Relaxed structures from a DFT study of Ta on Si's site at the Lomer edge dislocation in Si (Fd-3m)

They can include metastable forms and reference structures, such as a clean host or a free molecule. Learned potentials proposed many of the starting structures, and made any amorphous part.

The defect in the dipole's cell (Si559Ta, net moment 1 μB), relaxed in r2SCAN:
560
Lattice="19.118 -19.3038 -1.9265 19.1181 19.3038 1.9234 0 0 15.3992" pbc="T T T"
Si 19.194 -17.246 -0.002
Si 21.212 -15.864 -0.002
Si 17.383 -15.84 -0.002
Si 15.885 -11.677 -0.003
Si 19.622 -11.737 -0.003
Si 23.466 -11.732 -0.003
Si 12.108 -11.568 -0.01
Si 25.448 -10.369 -0.003
Si 14.034 -10.3 -0.006
Si 17.777 -10.315 -0.003
Si 21.548 -10.344 -0.003
Si 8.274 -6.474 -0.002
Si 12.11 -6.481 -0.004
Si 15.829 -6.306 -0.002
Si 19.54 -6.183 -0.003
Si 23.405 -6.162 -0.003
Si 27.36 -6.038 -0.002
Si 31.284 -6.042 0
Si 10.195 -5.239 -0.002
Si 6.494 -5.021 -0.002
Si 13.895 -5.029 -0.002
Si 17.584 -4.81 -0.003
Si 21.408 -4.794 -0.004
Si 25.3 -4.739 -0.001
Si 33.34 -4.737 -0.001
Si 29.327 -4.584 0.002
Si 9.01 -1.24 -0.001
Si 11.394 -1.242 -0.001
Si 5.412 -0.763 0
Si 14.996 -0.761 -0.003
Si 1.538 -0.705 -0.001
Si 18.888 -0.684 -0.017
Si 35.899 -0.662 -0.004
Si 22.778 -0.602 -0.033
Si 26.762 -0.617 0.042
Si 31.955 -0.543 -0.002
Si 18.848 -18.59 1.923
Si 17.574 -14.483 1.923
Si 21.391 -14.493 1.923
Si 19.527 -13.104 1.923
Si 23.393 -13.134 1.923
Si 15.822 -12.987 1.924
Si 10.174 -9.043 1.908
Si 14.042 -9.014 1.92
Si 17.782 -8.978 1.922
Si 21.551 -8.952 1.922
Si 25.45 -8.934 1.923
Si 29.315 -8.929 1.923
Si 12.107 -7.767 1.915
Si 8.263 -7.748 1.923
Si 15.888 -7.623 1.921
Si 19.629 -7.555 1.921
Si 23.471 -7.567 1.922
Si 27.379 -7.486 1.923
Si 10.2 -3.992 1.923
Si 6.589 -3.72 1.924
Si 13.809 -3.727 1.924
Si 17.408 -3.444 1.916
Si 21.251 -3.399 1.904
Si 25.194 -3.339 1.923
Si 33.467 -3.338 1.923
Si 29.345 -3.139 1.94
Si 8.512 -2.476 1.923
Si 11.89 -2.477 1.923
Si 4.99 -2.097 1.925
Si 15.409 -2.1 1.922
Si 19.223 -2.032 1.914
Si 23.103 -1.976 1.911
Si 35.571 -2.016 1.922
Si 31.574 -1.894 1.925
Si 7.939 1.896 1.924
Si 12.454 1.895 1.924
Si 3.936 2.024 1.924
Si 16.458 2.025 1.923
Si 20.322 2.071 1.93
Si 24.105 2.068 1.928
Si 34.514 2.102 1.921
Si 27.613 2.465 1.915
Si 30.995 2.481 1.922
Si 10.195 3.11 1.923
Si 6.042 3.344 1.924
Si 14.348 3.344 1.923
Si 18.294 3.445 1.924
Si 22.128 3.473 1.914
Si 25.686 3.708 1.906
Si 32.917 3.726 1.922
Si 29.298 3.986 1.917
Si 8.256 7.483 1.924
Si 12.13 7.483 1.925
Si 16.036 7.575 1.927
Si 19.856 7.603 1.949
Si 23.617 7.626 1.922
Si 27.338 7.684 1.882
Si 10.194 8.925 1.925
Si 14.056 8.935 1.925
Si 17.938 8.983 1.936
Si 21.725 8.989 1.923
Si 25.457 9.009 1.922
Si 29.273 8.969 1.902
Si 23.684 12.996 1.922
Si 16.112 13.143 1.926
Si 19.978 13.114 1.925
Si 18.114 14.502 1.924
Si 21.931 14.49 1.924
Si 27.122 -1.939 1.958
Si 19.196 -17.246 3.848
Si 21.213 -15.864 3.848
Si 17.386 -15.839 3.848
Si 15.892 -11.673 3.85
Si 19.625 -11.736 3.848
Si 23.467 -11.731 3.848
Si 12.119 -11.56 3.849
Si 25.449 -10.369 3.847
Si 14.043 -10.293 3.85
Si 21.549 -10.342 3.848
Si 8.279 -6.474 3.848
Si 12.104 -6.494 3.848
Si 15.83 -6.306 3.845
Si 19.543 -6.176 3.839
Si 23.402 -6.164 3.846
Si 27.358 -6.039 3.848
Si 10.197 -5.238 3.848
Si 6.496 -5.022 3.849
Si 13.89 -5.037 3.847
Si 17.584 -4.806 3.842
Si 21.413 -4.785 3.836
Si 25.295 -4.741 3.848
Si 33.337 -4.734 3.848
Si 9.007 -1.243 3.849
Si 11.39 -1.245 3.849
Si 5.412 -0.763 3.849
Si 14.982 -0.766 3.848
Si 1.54 -0.706 3.849
Si 18.86 -0.702 3.847
Si 35.903 -0.662 3.847
Si 31.961 -0.541 3.848
Si 7.548 0.545 3.849
Si 12.847 0.544 3.849
Si 3.604 0.67 3.85
Si 16.79 0.669 3.848
Si 20.669 0.718 3.849
Si 34.094 0.77 3.847
Si 28.122 1.246 3.846
Si 30.503 1.248 3.847
Si 10.195 4.571 3.849
Si 6.168 4.742 3.849
Si 14.222 4.741 3.849
Si 18.115 4.813 3.85
Si 21.932 4.822 3.846
Si 25.6 5.008 3.838
Si 33.012 5.028 3.847
Si 29.303 5.232 3.843
Si 8.232 6.035 3.849
Si 12.157 6.034 3.849
Si 16.112 6.169 3.849
Si 19.977 6.203 3.849
Si 23.685 6.313 3.846
Si 27.378 6.461 3.841
Si 31.223 6.47 3.845
Si 21.728 10.325 3.848
Si 25.46 10.293 3.847
Si 19.882 11.746 3.849
Si 23.618 11.683 3.847
Si 22.121 15.847 3.848
Si 18.294 15.873 3.849
Si 20.311 17.254 3.848
Si 17.783 -10.31 3.85
Si 31.287 -6.047 3.853
Si 29.331 -4.592 3.857
Si 22.735 -0.659 3.855
Si 26.682 -0.554 3.852
Si 24.543 0.764 3.862
Si 14.061 10.369 3.851
Si 17.949 10.365 3.858
Si 16.033 11.746 3.854
Si 12.136 11.816 3.851
Si 18.848 -18.59 5.773
Si 17.574 -14.482 5.774
Si 21.391 -14.493 5.773
Si 19.527 -13.104 5.773
Si 23.393 -13.134 5.772
Si 15.822 -12.988 5.774
Si 10.176 -9.042 5.79
Si 14.046 -9.009 5.777
Si 17.789 -8.968 5.774
Si 21.551 -8.949 5.773
Si 25.45 -8.934 5.772
Si 29.315 -8.93 5.772
Si 12.109 -7.766 5.781
Si 8.265 -7.747 5.775
Si 15.892 -7.616 5.775
Si 23.471 -7.566 5.773
Si 19.637 -7.54 5.773
Si 27.378 -7.486 5.772
Si 10.197 -3.993 5.774
Si 6.587 -3.72 5.774
Si 13.805 -3.729 5.772
Si 17.395 -3.455 5.772
Si 21.223 -3.432 5.773
Si 25.174 -3.345 5.772
Si 33.465 -3.337 5.773
Si 29.325 -3.12 5.772
Si 8.51 -2.477 5.773
Si 11.886 -2.479 5.774
Si 4.99 -2.097 5.774
Si 15.402 -2.103 5.772
Si 19.206 -2.048 5.773
Si 23.069 -2.029 5.773
Si 35.57 -2.016 5.772
Si 27.071 -1.902 5.773
Si 31.57 -1.893 5.773
Si 7.939 1.896 5.774
Si 12.453 1.895 5.774
Si 3.937 2.024 5.774
Si 16.456 2.022 5.773
Si 20.315 2.062 5.773
Si 24.108 2.1 5.773
Si 34.518 2.104 5.772
Si 27.62 2.474 5.772
Si 30.999 2.48 5.773
Si 10.195 3.11 5.774
Si 6.043 3.344 5.774
Si 14.347 3.342 5.774
Si 18.295 3.44 5.773
Si 22.123 3.468 5.773
Si 25.7 3.721 5.773
Si 32.92 3.726 5.772
Si 29.306 3.991 5.772
Si 8.258 7.482 5.774
Si 12.133 7.481 5.774
Si 16.041 7.571 5.773
Si 19.881 7.569 5.773
Si 23.615 7.624 5.773
Si 27.37 7.733 5.773
Si 10.196 8.924 5.774
Si 14.061 8.932 5.773
Si 17.956 8.962 5.774
Si 21.727 8.988 5.773
Si 25.458 9.011 5.773
Si 29.3 9.001 5.772
Si 23.686 12.996 5.772
Si 16.109 13.149 5.774
Si 19.98 13.114 5.773
Si 18.115 14.503 5.773
Si 21.933 14.491 5.773
Si 19.194 -17.246 7.698
Si 21.212 -15.865 7.698
Si 17.383 -15.84 7.698
Si 15.887 -11.674 7.698
Si 19.622 -11.736 7.698
Si 23.465 -11.731 7.697
Si 12.109 -11.567 7.707
Si 25.447 -10.369 7.697
Si 14.035 -10.298 7.702
Si 17.78 -10.311 7.697
Si 21.547 -10.342 7.697
Si 8.275 -6.473 7.701
Si 12.111 -6.48 7.701
Si 15.832 -6.302 7.702
Si 19.544 -6.175 7.707
Si 23.403 -6.163 7.698
Si 27.359 -6.039 7.697
Si 31.287 -6.047 7.691
Si 10.195 -5.238 7.7
Si 6.494 -5.021 7.7
Si 13.896 -5.027 7.7
Si 17.587 -4.804 7.703
Si 21.414 -4.784 7.71
Si 25.296 -4.741 7.697
Si 33.34 -4.737 7.696
Si 29.331 -4.592 7.688
Si 9.007 -1.243 7.698
Si 11.39 -1.244 7.699
Si 5.412 -0.763 7.699
Si 14.982 -0.766 7.698
Si 1.54 -0.706 7.699
Si 18.86 -0.702 7.699
Si 22.735 -0.658 7.691
Si 35.903 -0.663 7.697
Si 26.682 -0.555 7.694
Si 31.961 -0.541 7.696
Si 7.548 0.545 7.699
Si 12.847 0.545 7.699
Si 3.604 0.67 7.699
Si 16.79 0.669 7.698
Si 20.669 0.718 7.697
Si 24.543 0.764 7.685
Si 34.094 0.77 7.696
Si 28.122 1.246 7.699
Si 30.503 1.248 7.698
Si 10.195 4.571 7.699
Si 6.168 4.742 7.699
Si 14.222 4.741 7.699
Si 18.115 4.813 7.697
Si 21.932 4.822 7.701
Si 25.6 5.009 7.707
Si 33.012 5.027 7.698
Si 29.303 5.232 7.701
Si 8.231 6.035 7.699
Si 12.157 6.034 7.699
Si 16.112 6.169 7.698
Si 19.977 6.203 7.698
Si 23.684 6.313 7.699
Si 27.378 6.461 7.704
Si 31.223 6.469 7.699
Si 21.728 10.325 7.698
Si 25.461 10.294 7.698
Si 14.064 10.364 7.698
Si 17.95 10.365 7.689
Si 16.034 11.745 7.694
Si 19.882 11.746 7.697
Si 23.618 11.683 7.698
Si 12.141 11.808 7.699
Si 22.12 15.847 7.698
Si 18.293 15.873 7.698
Si 20.311 17.254 7.698
Si 18.845 -18.59 9.623
Si 17.566 -14.483 9.623
Si 21.387 -14.494 9.623
Si 19.521 -13.105 9.623
Si 23.39 -13.134 9.622
Si 15.812 -12.989 9.623
Si 10.179 -9.032 9.629
Si 14.044 -9.01 9.624
Si 17.783 -8.977 9.624
Si 21.551 -8.951 9.623
Si 25.45 -8.934 9.622
Si 29.315 -8.929 9.622
Si 8.259 -7.75 9.626
Si 12.112 -7.76 9.625
Si 15.89 -7.621 9.624
Si 19.63 -7.555 9.625
Si 23.471 -7.566 9.623
Si 27.379 -7.486 9.622
Si 10.199 -3.991 9.624
Si 6.588 -3.719 9.624
Si 13.811 -3.722 9.625
Si 17.409 -3.442 9.63
Si 21.251 -3.398 9.641
Si 25.194 -3.339 9.621
Si 33.468 -3.34 9.621
Si 29.345 -3.139 9.606
Si 8.511 -2.475 9.624
Si 11.889 -2.476 9.624
Si 4.99 -2.096 9.624
Si 15.411 -2.097 9.625
Si 19.224 -2.031 9.633
Si 23.103 -1.976 9.635
Si 35.571 -2.017 9.621
Si 27.122 -1.938 9.588
Si 31.575 -1.895 9.619
Si 7.939 1.896 9.624
Si 12.455 1.895 9.624
Si 3.936 2.024 9.624
Si 16.457 2.024 9.623
Si 20.322 2.071 9.616
Si 24.105 2.068 9.619
Si 34.514 2.103 9.622
Si 27.612 2.465 9.63
Si 30.995 2.481 9.623
Si 10.195 3.11 9.624
Si 6.042 3.344 9.623
Si 14.348 3.344 9.624
Si 18.294 3.444 9.623
Si 22.128 3.472 9.633
Si 25.686 3.709 9.639
Si 32.917 3.726 9.622
Si 29.297 3.985 9.628
Si 8.256 7.483 9.624
Si 12.13 7.483 9.623
Si 16.037 7.574 9.622
Si 19.856 7.603 9.598
Si 23.618 7.627 9.622
Si 10.193 8.925 9.623
Si 14.057 8.933 9.624
Si 17.938 8.983 9.611
Si 21.726 8.989 9.623
Si 25.458 9.01 9.623
Si 29.274 8.969 9.642
Si 23.684 12.996 9.623
Si 16.113 13.142 9.622
Si 19.978 13.114 9.622
Si 18.115 14.502 9.623
Si 21.931 14.491 9.623
Si 27.338 7.685 9.663
Si 19.183 -17.244 11.548
Si 21.205 -15.865 11.547
Si 17.367 -15.841 11.547
Si 15.887 -11.677 11.548
Si 19.623 -11.737 11.548
Si 23.466 -11.732 11.547
Si 12.112 -11.562 11.548
Si 25.447 -10.369 11.547
Si 14.038 -10.297 11.548
Si 17.778 -10.315 11.548
Si 21.548 -10.344 11.547
Si 8.274 -6.473 11.549
Si 12.11 -6.48 11.548
Si 15.829 -6.305 11.548
Si 19.54 -6.183 11.548
Si 23.405 -6.162 11.547
Si 27.36 -6.038 11.546
Si 31.284 -6.042 11.546
Si 10.195 -5.238 11.549
Si 6.493 -5.021 11.549
Si 13.896 -5.028 11.549
Si 17.584 -4.81 11.548
Si 21.409 -4.794 11.549
Si 25.301 -4.738 11.546
Si 33.339 -4.737 11.547
Si 29.327 -4.584 11.544
Si 9.009 -1.24 11.548
Si 11.394 -1.242 11.549
Si 5.411 -0.763 11.549
Si 14.996 -0.76 11.55
Si 1.538 -0.706 11.55
Si 35.899 -0.663 11.547
Si 26.759 -0.617 11.505
Si 31.956 -0.544 11.546
Si 7.547 0.546 11.549
Si 12.854 0.547 11.549
Si 3.603 0.67 11.549
Si 24.733 0.758 11.522
Si 34.088 0.767 11.546
Si 30.502 1.248 11.549
Si 10.192 4.572 11.549
Si 6.165 4.742 11.549
Si 14.215 4.744 11.548
Si 18.105 4.826 11.54
Si 21.864 4.913 11.492
Si 32.999 5.028 11.548
Si 8.229 6.035 11.549
Si 12.152 6.036 11.548
Si 19.927 6.261 11.519
Si 23.686 6.307 11.543
Si 21.723 10.325 11.547
Si 14.06 10.369 11.547
Si 17.951 10.36 11.546
Si 16.035 11.743 11.547
Si 19.879 11.747 11.547
Si 23.615 11.683 11.548
Si 12.135 11.816 11.547
Si 22.12 15.847 11.548
Si 18.294 15.872 11.548
Si 20.311 17.254 11.548
Si 18.888 -0.683 11.564
Si 22.777 -0.601 11.579
Si 16.806 0.679 11.552
Si 20.699 0.759 11.557
Si 28.127 1.233 11.556
Si 29.272 5.218 11.561
Si 16.101 6.174 11.55
Si 27.299 6.369 11.586
Si 31.199 6.457 11.554
Si 25.454 10.29 11.55
Si 25.512 4.868 11.651
Si 18.845 -18.59 13.473
Si 17.566 -14.484 13.471
Si 21.387 -14.494 13.472
Si 19.521 -13.106 13.472
Si 23.39 -13.135 13.472
Si 15.811 -12.991 13.472
Si 10.179 -9.032 13.468
Si 14.045 -9.01 13.472
Si 17.784 -8.977 13.472
Si 21.553 -8.951 13.472
Si 25.451 -8.934 13.472
Si 29.315 -8.929 13.472
Si 12.112 -7.76 13.471
Si 8.259 -7.75 13.472
Si 15.891 -7.621 13.473
Si 19.631 -7.553 13.472
Si 23.473 -7.566 13.472
Si 27.38 -7.485 13.472
Si 10.198 -3.991 13.473
Si 6.588 -3.718 13.474
Si 13.809 -3.723 13.473
Si 17.4 -3.452 13.472
Si 21.23 -3.422 13.472
Si 25.193 -3.341 13.472
Si 33.466 -3.34 13.472
Si 29.335 -3.13 13.472
Si 8.511 -2.474 13.473
Si 11.888 -2.477 13.473
Si 4.989 -2.097 13.474
Si 15.409 -2.099 13.473
Si 19.214 -2.046 13.472
Si 23.084 -2.012 13.473
Si 35.57 -2.017 13.472
Si 27.104 -1.918 13.473
Si 31.571 -1.896 13.472
Ta 23.408 1.538 13.475
Si 7.937 1.897 13.474
Si 12.459 1.897 13.474
Si 3.931 2.024 13.474
Si 16.473 2.035 13.473
Si 20.373 2.14 13.473
Si 34.489 2.106 13.471
Si 27.479 2.434 13.472
Si 30.948 2.496 13.471
Si 10.195 3.111 13.474
Si 6.039 3.344 13.473
Si 14.351 3.35 13.474
Si 25.309 3.308 13.472
Si 18.304 3.47 13.474
Si 22.086 3.723 13.471
Si 32.884 3.728 13.471
Si 29.196 3.95 13.472
Si 8.256 7.483 13.473
Si 12.13 7.483 13.474
Si 16.034 7.578 13.473
Si 19.864 7.589 13.473
Si 23.604 7.616 13.472
Si 27.351 7.701 13.472
Si 10.194 8.925 13.474
Si 14.055 8.937 13.473
Si 17.944 8.976 13.473
Si 21.723 8.99 13.473
Si 25.45 9 13.472
Si 29.283 8.981 13.472
Si 23.683 12.997 13.472
Si 16.112 13.143 13.473
Si 19.977 13.114 13.473
Si 18.114 14.502 13.473
Si 21.93 14.491 13.473
Si 25.513 4.868 15.293
Si 7.547 0.546 15.398
Si 12.854 0.546 15.398
Si 3.603 0.67 15.399
Si 16.806 0.678 15.394
Si 20.699 0.758 15.389
Si 24.737 0.754 15.425
Si 34.088 0.767 15.397
Si 28.128 1.234 15.387
Si 30.503 1.25 15.395
Si 10.192 4.572 15.398
Si 6.166 4.742 15.398
Si 14.215 4.744 15.399
Si 18.105 4.826 15.407
Si 32.997 5.026 15.395
Si 29.272 5.218 15.382
Si 8.229 6.035 15.398
Si 12.152 6.036 15.399
Si 16.101 6.175 15.397
Si 19.928 6.26 15.427
Si 23.685 6.306 15.401
Si 27.298 6.369 15.358
Si 31.198 6.457 15.388
Si 21.723 10.325 15.398
Si 25.454 10.29 15.394
Si 14.06 10.37 15.399
Si 17.951 10.361 15.401
Si 16.035 11.743 15.399
Si 19.879 11.747 15.399
Si 23.615 11.683 15.397
Si 12.135 11.817 15.399
Si 22.12 15.847 15.398
Si 18.293 15.872 15.398
Si 20.31 17.254 15.398
Si 21.864 4.911 15.452
